DFT results

LiMgTi2TaC2O3 in #11
functional: r2SCAN
modulus of rigidity: 104 GPa
Young's modulus: 261 GPa

CuB3SeS3 (101) surface in #12
functional: r2SCAN
surface formation energy: 0.48 J m⁻²